Calculated properties

* amorphous SiO2 with 4.1 OH per nm², reaction [C8H11O2Si]* + Ru(tmm)(CO)3 → [C8H11O2Si]Ru(tmm)(CO)2* + CO (Ru(tmm)(CO)3 = tricarbonyl(trimethylenemethane)ruthenium) at a full inhibitor layer of trimethoxy(phenyl)silane (bound by SiPh(OMe)3 + H* → SiC8H11O2* + CH4O; 2.1 per nm²), 1.45 nm² cell, gas at 10 Pa: transition-state theory on rev-vdW-DF2//r²SCAN+rVV10 (remark: not checked against measurements; an unconfirmed saddle; one patch of a glass that a learned potential made; the slab has a lower form; with estimated vibrations) Arrhenius activation energy of the reaction from the adsorbed state at 250 °C 1.78 eV, log10 of the first-order rate constant for reaction of the adsorbed species, in s⁻¹, at 250 °C -5.2, log10(k_−1/s⁻¹) for the reverse step at 250 °C 10.7, decadic logarithm of the reaction probability per incident molecule at 250 °C -18.2